Computed values

[DFT (PBEsol)] monoclinic ordered Sn0.4Si0.2Ge0.4(010) in C2/m, monoclinic, 3.8 Å thin film: E_vac − EF = 4.51 eV
[optB88-vdW] IrPdCuGa in F-43m, (110) surface, 4.2 Å film: calculated band gap Eg = 0.00 eV
[HSE06 hybrid DFT] monoclinic Sc3SiTe2(010) in C2/m, monoclinic, 18.0 Å thin film (remark: doubtful: it includes the strain energy of another functional's geometry): surface energy γ = 1.42 J/m^2
[rMS-RPBEl] Ag4SbSe4 in C2/m, (110) surface, 11.0 Å film: average DOS within approximately ±0.2 eV of the Fermi level = 0.293 states/eV per atom
[PBEsol+SOC] trigonal Y2CI2 in P-3m1, trigonal, neutral V_Y defect, 45-site supercell (remark: doubtful: the moment doesn't fit the electron count, so bands are partly filled on this k-mesh): cell spin magnetic moment = 2.146 μ_B, largest atomic spin magnetic moment = 0.253 μ_B, maximum magnitude of the site-projected orbital moment = 0.007 μ_B
[HSE06 hybrid DFT] tetragonal K4InBr5(001) in I4/m, tetragonal, 13.1 Å thin film: electron affinity = 1.18 eV
[r²SCAN50] CdZn2SSe2 in I-4m2, neutral Se vacancy, 30-atom cell: calculated widest gap in the density of states around EF = 4.561 eV, calculated energy of the lowest unoccupied state relative to the highest occupied state = 4.561 eV
[WC] tetragonal ordered CdS0.25Te0.75 in P-4m2, tetragonal, neutral V_Cd defect (next to 2 S and 2 Te), 32-atom cell, μi = μi(pure element) (remark: doubtful: it includes the strain energy of another functional's geometry): energy of formation = 2.93 eV
[r2SCAN meta-GGA] Y5Si3 in P63/mcm, As substituting for Si, 1 in 12: average DOS within approximately ±0.4 eV of the Fermi level = 0.574 states/eV per atom
[r²SCAN+rVV10] ZrTiSn2Te8 in Cm: mean Ti–neighbor distance (8 nearest neighbors) = 2.933 Å, mean Zr–neighbor distance (8 nearest neighbors) = 3.008 Å
[SevenNet-0 (machine-learned potential)] tetragonal SrCaZnN2 in I4mm, tetragonal: mean atomic volume = 18.0 Å³ per atom
[r2SCAN meta-GGA] rhombohedral GeAs2Te4 in R-3m, rhombohedral, sheet, number of layers: 2: electron effective mass m* = 0.05 m₀